Computed values

PBEsol predicts that Au2Pd5Te (100) in I4/mmm (10.2 Å thick film) has a surface energy of 1.35 J/m^2. optPBE-vdW gives Cs2TeCl4I2 (101) in I4/mmm (18.8 Å thick film) (remark: doubtful: it includes the strain energy of another functional's geometry) a surface energy of 0.15 J/m^2. r2SCAN+rVV10 gives the (11-20) surface of SrNiGe2 in R-3m (8.0 Å film) a surface energy of 1.07 J/m^2. vdW-DF-cx predicts that a W_Ta center in ordered KTa0.75Nb0.25O3 in Im-3m (1/6 substitution) (remark: doubtful) has a net spin magnetisation per cell of 0.001 Bohr magnetons and a largest local magnetic moment (spin contribution) of 0.000 Bohr magnetons. LDA gives Cu8Ni2RhRu in I4/mmm a total magnetic moment per atom of 0.00 μB per atom. r2SCAN+rVV10 predicts that MnBaAs2O8 (100) in C2/m (12.1 Å thick film) (remark: not the ground state) has an electron affinity χ of 6.15 eV. SOGGA predicts that Mo5W4 (110) in I4/mmm (6.7 Å thick film) (remark: doubtful: it includes the strain energy of another functional's geometry) has a surface energy of 3.53 J/m^2. rVV10 predicts that a sheet of V3NbTe8 in R-3m (N = 2 layers) has a D(E) averaged from about 0.2 eV below to about 0.2 eV above E_F of 0.374 states/eV per atom, a degree of spin polarisation around E_F of -15.53 % and a largest local magnetic moment (spin contribution) of 1.391 Bohr magnetons. HSE06 predicts that ZrHf2Sc3N6 (010) in C2/m (4.8 Å thick film) (remark: doubtful: it includes the strain energy of another functional's geometry) has a surface energy of 3.29 J/m^2. HSE06 predicts that ordered Rb0.5Li0.5Cl (100) in P4/nmm (4.7 Å thick film) has a nearest-neighbor distance averaged over all atoms of 2.532 Å, a vertical distance between the film's topmost and bottommost nuclei of 2.657 Å and a min. internuclear distance of 2.287 Å. HSE06 predicts that Ga substituting for Cd in Cu2CdSiS2Se2 in C2 (1 in 4) (remark: doubtful: it includes the strain energy of another functional's geometry) has a ΔE_sub of 1.16 eV. r2SCAN predicts that ScCaSb (100) in I4/mmm (6.7 Å thick film) has a surface energy of 0.93 J/m^2.